Calculated properties

crystal, system, theory, remark, result
the aqueous cleavage of the Si-O bond of SiF2-O in the ring SiF2O(SiH2O)4 (a cluster model of SiO2) by F⁻, "3 further explicit waters, etchant at 1 mol/L, associative path", PBE0-D3(BJ)/SMD//B3LYP-D4, this method missed its lab check; the change with temperature is unreliable, "log10 of the Eyring rate per bond in s⁻¹ (80 °C, 1 mol/L of etchant) 5.1"
hydrolysis of the Ta–O bond in the Ta₂O₅ cluster model TaO(OH)₂-OTaO(OH)₂ by H2O in aqueous solution, "hydrolysis in pure water, 3 additional explicit water molecules", ωB97M-V/C-PCM//B3LYP-D4, "this method missed its lab check; the change with temperature is unreliable; the metal has fewer neighbors than in many solids, so may react far more easily than its film; the metal may hold too few waters; ωB97M-V's barriers on metals are below measured ones; forms with a further bridge, which can be much lower, were left out", "log10 of the Eyring rate per bond in s⁻¹ (80 °C, in pure water) -0.5; log10 of the Eyring rate per bond in s⁻¹ (160 °C, in pure water) 2.0"
aqueous cleavage of the Ge-S bond of Ge(OH)3-SGeH3 (a cluster model of sulfur-passivated germanium) by HF2⁻, "3 extra explicit H2O, [etchant] = 1 M, associative pathway", LC-ωPBE-D3(BJ)/SMD//B3LYP-D4, this method missed its lab check; the change with temperature is unreliable, "log10 of the Eyring rate per bond in s⁻¹ (80 °C, 1 mol/L of etchant) 0.8"
the aqueous oxidation of the Ga-As bond of Ga(OH)2(H2O)-AsH2 (a cluster model of GaAs) by H2O2 with H3O⁺, "3 further explicit waters, etchant at 1 mol/L, its parts already together, multistep oxidation", r2SCAN-D4/SMD//B3LYP-D4, "this method missed its lab check; the change with temperature is unreliable; B3LYP-D4 and ωB97M-V disagree, so the saddle may be misplaced; the metal has fewer neighbors than in many solids, so may react far more easily than its film; the metal may hold too few waters; ωB97M-V's barriers on metals are below measured ones", "log10 of the Eyring rate per bond in s⁻¹ (80 °C, 1 mol/L of preassociated etchant) 3.7"
rupture of the Sn–N bond of Sn(OH)₃-NHSn(OH)₃ (a molecular model of the oxidised surface of tin nitride) by the OH⁻ anion in water, "microsolvated by 3 additional H2O, c(etchant) = 1 mol/L, bond hydrolysis", PBE0-D3(BJ)/SMD//B3LYP-D4, "this method missed its lab check; the change with temperature is unreliable; the metal has fewer neighbors than in many solids, so may react far more easily than its film; the metal may hold too few waters; ωB97M-V's barriers on metals are below measured ones; forms with a further bridge, which can be much lower, were left out", "log10 of the Eyring rate per bond in s⁻¹ (80 °C, 1 mol/L of etchant) 5.4"
wet-etch step in which aqueous HF₂⁻ breaks the Si-O bond of the SiO₂ cluster model Si(OSiH₃)(OH)₂-OH, "3 extra explicit H2O, [etchant] = 1 M, associative pathway", r2SCAN-D4/SMD//B3LYP-D4, this method missed its lab check; the change with temperature is unreliable, "log10 of the Eyring rate per bond in s⁻¹ (80 °C, 1 mol/L of etchant) 5.8"
wet-etch step in which aqueous OH⁻ breaks the Ga-P bond of the GaP cluster model Ga(OH)₂(H₂O)-PH₂, "microsolvated by 4 additional H2O, c(etchant) = 1 mol/L, bond hydrolysis", PBE0-D3(BJ)/SMD//B3LYP-D4, "this method missed its lab check; the change with temperature is unreliable; the vibrations don't confirm a saddle; the metal has fewer neighbors than in many solids, so may react far more easily than its film; the metal may hold too few waters; ωB97M-V's barriers on metals are below measured ones", "log10 of the Eyring rate per bond in s⁻¹ (80 °C, 1 mol/L of etchant) -0.6"
aqueous reaction in which H₂O₂ oxidizes the germanium cluster model GeH(GeH₃)(OH)-H at its Ge–H bond, "3 additional explicit water molecules, 1 M etchant, single-step oxidation", LC-ωPBE-D3(BJ)/SMD//B3LYP-D4, "this method missed its lab check; the change with temperature is unreliable; B3LYP-D4 and ωB97M-V disagree, so the saddle may be misplaced; ωB97M-V's barriers for Ge and SiGe are far above those from measured etch rates", "log10 of the Eyring rate per bond in s⁻¹ (80 °C, 1 mol/L of etchant) -15.8"
HF-mediated Ga–N bond scission in the GaN model cluster Ga(OH)₂(H₂O)-NH₂ in water, "1 M etchant, 3 more waters treated explicitly, bond from the metal to the incoming group forms first", PBE0-D3(BJ)/SMD//B3LYP-D4, "this method missed its lab check; the change with temperature is unreliable; the metal has fewer neighbors than in many solids, so may react far more easily than its film; the metal may hold too few waters; ωB97M-V's barriers on metals are below measured ones", "log10 of the Eyring rate per bond in s⁻¹ (80 °C, 1 mol/L of etchant) 6.2"
cleavage of the Si–Cl bond in SiH₃-Cl by aqueous HF, "3 extra explicit H2O, [etchant] = 1 M, associative pathway", r2SCAN-D4/SMD//B3LYP-D4, "this method missed its lab check; the change with temperature is unreliable; rough, as its top isn't a saddle", "log10 of the Eyring rate per bond in s⁻¹ (80 °C, 1 mol/L of etchant) 6.0"
aqueous cleavage of the Si-O bond of Si(CH2NH2)(OH)2-OSiH3 (a cluster model of a low-k film or a silane's monolayer) by HF2⁻, "3 extra explicit H2O, [etchant] = 1 M, associative pathway", PBE0-D3(BJ)/SMD//B3LYP-D4, this method missed its lab check; the change with temperature is unreliable, "log10 of the Eyring rate per bond in s⁻¹ (80 °C, 1 mol/L of etchant) 6.0"
the aqueous cleavage of the Si-N bond of SiH3-NHSiH3 (a cluster model of hydrogen-rich nitride or polysilazane) by water (helped by H3PO4), "3 further explicit waters, etchant at 1 mol/L, associative path", r2SCAN-D4/SMD//B3LYP-D4, this method missed its lab check; the change with temperature is unreliable; ωB97M-V's Si-N barriers are far below those from measured etch rates, "log10 of the Eyring rate per bond in s⁻¹ (80 °C, 1 mol/L of etchant) 3.8; log10 of the Eyring rate per bond in s⁻¹ (160 °C, 1 mol/L of etchant) 3.8"
the aqueous cleavage of the Si-H bond of Si(OSiH3)3-H (a cluster model of silicon's native oxide) by F⁻ with NH4⁺, "3 further explicit waters, etchant at 1 mol/L, its parts already together, associative path", PBE0-D3(BJ)/SMD//B3LYP-D4, "this method missed its lab check; the change with temperature is unreliable; B3LYP-D4 and ωB97M-V disagree, so the saddle may be misplaced", "log10 of the Eyring rate per bond in s⁻¹ (80 °C, 1 mol/L of preassociated etchant) 0.5"
HF-induced splitting of the Si–N bond in a water-solvated silicon nitride cluster (Si(NH₂)₃-NHSi(OH)₃), "3 extra explicit H2O, [etchant] = 1 M, associative pathway", PBE0-D3(BJ)/SMD//B3LYP-D4, "this method missed its lab check; the change with temperature is unreliable; probably overstates the barrier, as another protonated group would leave first; ωB97M-V's Si-N barriers are far below those from measured etch rates", "log10 of the Eyring rate per bond in s⁻¹ (80 °C, 1 mol/L of etchant) 7.7"
aqueous cleavage of the Ti-N bond of Ti(NH2)3-NHTi(NH2)3 (a cluster model of a nitrogen-rich nitride of Ti) by HF, "1 M etchant, 3 more waters treated explicitly, bond from the metal to the incoming group forms first", LC-ωPBE-D3(BJ)/SMD//B3LYP-D4, "this method missed its lab check; the change with temperature is unreliable; the metal has fewer neighbors than in many solids, so may react far more easily than its film; the metal may hold too few waters; ωB97M-V's barriers on metals are below measured ones; forms with a further bridge, which can be much lower, were left out", "log10 of the Eyring rate per bond in s⁻¹ (80 °C, 1 mol/L of etchant) 5.6"
aqueous cleavage of the Si-O bond of Si(OH)3-OC2H5 (a cluster model of deposited SiO2) by acid hydrolysis with H3O⁺, "3 extra explicit H2O, [etchant] = 1 M, associative pathway", r2SCAN-D4/SMD//B3LYP-D4, "this method missed its lab check; the change with temperature is unreliable; probably too high, as the hydronium must stay beside the bond", "log10 of the Eyring rate per bond in s⁻¹ (80 °C, 1 mol/L of etchant) 1.9; log10 of the Eyring rate per bond in s⁻¹ (160 °C, 1 mol/L of etchant) 2.0"
aqueous-phase oxidation of the germanium–hydrogen bond in Ge(OH)₃-H by peroxyacetic acid, "explicit solvation by 3 extra waters, 1 molar etchant, oxidation in more than one elementary step", ωB97M-V/C-PCM//B3LYP-D4, "this method missed its lab check; the change with temperature is unreliable; B3LYP-D4 and ωB97M-V disagree, so the saddle may be misplaced; probably too high, as this functional overestimates saddles with a long O-O bond; ωB97M-V's barriers for Ge and SiGe are far above those from measured etch rates", "log10 of the Eyring rate per bond in s⁻¹ (80 °C, 1 mol/L of etchant) -9.2"
the aqueous cleavage of the Al-Sb bond of Al(OH)2(H2O)-SbH2 (a cluster model of AlSb) by HBr, "3 further explicit waters, etchant at 1 mol/L, its parts already together, a path on which the metal first binds the new group", LC-ωPBE-D3(BJ)/SMD//B3LYP-D4, "this method missed its lab check; the change with temperature is unreliable; the metal has fewer neighbors than in many solids, so may react far more easily than its film; the metal may hold too few waters; ωB97M-V's barriers on metals are below measured ones", "log10 of the Eyring rate per bond in s⁻¹ (80 °C, 1 mol/L of preassociated etchant) 6.4"
the aqueous cleavage of the Si-Si bond of Si(OH)3-SiH3 (a cluster model of silicon) by water (helped by H3PO4), "3 further explicit waters, etchant at 1 mol/L, associative path", r2SCAN-D4/SMD//B3LYP-D4, this method missed its lab check; the change with temperature is unreliable, "log10 of the Eyring rate per bond in s⁻¹ (80 °C, 1 mol/L of etchant) -2.8; log10 of the Eyring rate per bond in s⁻¹ (160 °C, 1 mol/L of etchant) -1.7"
aqueous oxidation of the Si-Si bond of SiF-Si under the dimer of a nine-atom cage cut from Si(100) and capped with H (a cluster model of silicon) by H2O2, "explicit solvation by 3 extra waters, 1 molar etchant, oxidation in more than one elementary step", r2SCAN-D4/SMD//B3LYP-D4, this method missed its lab check; the change with temperature is unreliable, "log10 of the Eyring rate per bond in s⁻¹ (80 °C, 1 mol/L of etchant) 2.8"
Si-Si oxidation in the Si(SiH₃)₂(OH)-SiH₃ silicon cluster model by Cl₂(aq), "3 additional explicit water molecules, 1 M etchant, single-step oxidation", ωB97M-V/C-PCM//B3LYP-D4, this method missed its lab check; the change with temperature is unreliable, "log10 of the Eyring rate per bond in s⁻¹ (80 °C, 1 mol/L of etchant) -0.2"
wet-chemical oxidation of SiGe by aqueous H₂O₂ as modeled at the Si-Si bond of the Si(GeH₃)(SiH₃)(OH)-SiH₃ cluster, "explicit solvation by 3 extra waters, 1 molar etchant, oxidation in more than one elementary step", ωB97M-V/C-PCM//B3LYP-D4, this method missed its lab check; the change with temperature is unreliable, "log10 of the Eyring rate per bond in s⁻¹ (80 °C, 1 mol/L of etchant) -5.7"
aqueous etch step in which water breaks the Ge-H bond of SiGe (modeled as the cluster Ge(SiH₃)₂(OH)-H), "model with 3 extra explicit waters, reacting directly in pure water without forming an adduct", PBE0-D3(BJ)/SMD//B3LYP-D4, this method missed its lab check; the change with temperature is unreliable; ωB97M-V's barriers for Ge and SiGe are far above those from measured etch rates, "log10 of the Eyring rate per bond in s⁻¹ (80 °C, in pure water) -10.9; log10 of the Eyring rate per bond in s⁻¹ (160 °C, in pure water) -8.1"
aqueous reaction in which H₂O₂ oxidizes the germanium cluster model Ge(GeH₃)₂F-H at its Ge–H bond, "explicit solvation by 3 extra waters, 1 molar etchant, oxidation in more than one elementary step", ωB97M-V/C-PCM//B3LYP-D4, "this method missed its lab check; the change with temperature is unreliable; probably too high, as this functional overestimates saddles with a long O-O bond; ωB97M-V's barriers for Ge and SiGe are far above those from measured etch rates", "log10 of the Eyring rate per bond in s⁻¹ (80 °C, 1 mol/L of etchant) -11.3"
the aqueous cleavage of the Hf-O bond of HfF3-OSi(OH)3 (a cluster model of a silicate of Hf) by HCl, "3 further explicit waters, etchant at 1 mol/L, its parts already together, a path on which the metal first binds the new group", r2SCAN-D4/SMD//B3LYP-D4, "this method missed its lab check; the change with temperature is unreliable; the metal has fewer neighbors than in many solids, so may react far more easily than its film; the metal may hold too few waters; ωB97M-V's barriers on metals are below measured ones; forms with a further bridge, which can be much lower, were left out", "log10 of the Eyring rate per bond in s⁻¹ (80 °C, 1 mol/L of preassociated etchant) 8.5"
aqueous reaction of [B(OH)₂F-F]⁻ with H₃O⁺ that splits the B-F bond by acid hydrolysis, "reactants plus 3 explicit H2O, etchant conc. 1 M, dissociative mechanism", ωB97M-V/C-PCM//B3LYP-D4, this method missed its lab check; the change with temperature is unreliable, "log10 of the Eyring rate per bond in s⁻¹ (80 °C, 1 mol/L of etchant) 5.5; log10 of the Eyring rate per bond in s⁻¹ (160 °C, 1 mol/L of etchant) 6.3"
reaction of the OH⁻ ion with Si(GeH₃)(SiH₃)(OH)-H (a cluster model of SiGe) in water that breaks the Si-H bond, "3 extra explicit H2O, [etchant] = 1 M, associative pathway", r2SCAN-D4/SMD//B3LYP-D4, this method missed its lab check; the change with temperature is unreliable, "log10 of the Eyring rate per bond in s⁻¹ (80 °C, 1 mol/L of etchant) 5.3"
HF-mediated Ge–O bond scission in the GeO₂ model cluster GeCl₂(OH)-OGeH₃ in water, "3 extra explicit H2O, [etchant] = 1 M, associative pathway", r2SCAN-D4/SMD//B3LYP-D4, this method missed its lab check; the change with temperature is unreliable; the vibrations don't confirm a saddle, "log10 of the Eyring rate per bond in s⁻¹ (80 °C, 1 mol/L of etchant) 5.7"
aqueous oxidation of the Si-Si bond of SiH3-SiH3 (a cluster model of silicon) by H2O2 with F⁻, "3 additional explicit water molecules, 1 M preassociated etchant, stepwise oxidation", LC-ωPBE-D3(BJ)/SMD//B3LYP-D4, this method missed its lab check; the change with temperature is unreliable, "log10 of the Eyring rate per bond in s⁻¹ (80 °C, 1 mol/L of preassociated etchant) -6.9"
the aqueous cleavage of the Si-O bond of Si(OH)3-OTi(OH)3 (a cluster model of a silicate of Ti) by F⁻, "3 further explicit waters, etchant at 1 mol/L, associative path", r2SCAN-D4/SMD//B3LYP-D4, "this method missed its lab check; the change with temperature is unreliable; the metal has fewer neighbors than in many solids, so may react far more easily than its film; the metal may hold too few waters; forms with a further bridge, which can be much lower, were left out", "log10 of the Eyring rate per bond in s⁻¹ (80 °C, 1 mol/L of etchant) 5.3"
aqueous cleavage of the Ga-O bond of Ga(OH)2(H2O)-OSi(OH)3 (a cluster model of a silicate of Ga) by water, "hydrolysis in pure water, 3 additional explicit water molecules", LC-ωPBE-D3(BJ)/SMD//B3LYP-D4, "this method missed its lab check; the change with temperature is unreliable; rough, as its top isn't a saddle; the metal has fewer neighbors than in many solids, so may react far more easily than its film; the metal may hold too few waters; ωB97M-V's barriers on metals are below measured ones; forms with a further bridge, which can be much lower, were left out", "log10 of the Eyring rate per bond in s⁻¹ (80 °C, in pure water) 8.0; log10 of the Eyring rate per bond in s⁻¹ (160 °C, in pure water) 7.8"
the aqueous cleavage of the Si-N bond of Si(NH2)3-N(SiH3)2 (a cluster model of silicon nitride) by F⁻, "3 further explicit waters, etchant at 1 mol/L, associative path", PBE0-D3(BJ)/SMD//B3LYP-D4, this method missed its lab check; the change with temperature is unreliable; ωB97M-V's Si-N barriers are far below those from measured etch rates, "log10 of the Eyring rate per bond in s⁻¹ (80 °C, 1 mol/L of etchant) -1.2"